Calculated properties

DFT (r2SCAN) predicts that TaPt6Ge (space group P4/mmm) has an elastic stiffness coefficient c33 of 318.4 GPa, an elastic stiffness coefficient c44 of 52.47 GPa, a Hill-averaged Poisson ratio of 0.374, an isotropic aggregate VP of 4.145 km s⁻¹, a transverse sound velocity vt of the polycrystalline aggregate of 1.862 km s⁻¹ and a Debye temperature (elastic) of 250.8 K.
DFT (LDA) gives trigonal TiZr₂S₆ (space group P-31m) an elastic stiffness coefficient c33 of 58.01 GPa, an elastic stiffness coefficient c44 of 18.12 GPa and a Hill-averaged Poisson ratio of 0.206.
DFT (r2SCAN) predicts that tetragonal GaZnCr₄ (space group P4/nmm) (remark: not the ground state; doubtful: the cells may be in different spin or electronic states, so their differences needn't come from the stated change) has an elastic stiffness coefficient c33 of 202.8 GPa and an elastic stiffness coefficient c44 of 117.9 GPa.
DFT (r2SCAN) predicts that tetragonal CdMgSe₂ (space group I-42d) has an elastic stiffness coefficient c33 of 64.07 GPa, an elastic stiffness coefficient c44 of 24.15 GPa, a Hill-averaged Poisson ratio of 0.354, an isotropic aggregate VP of 4.050 km s⁻¹, a transverse sound velocity vt of the polycrystalline aggregate of 1.925 km s⁻¹ and a Debye temperature (elastic) of 213.7 K.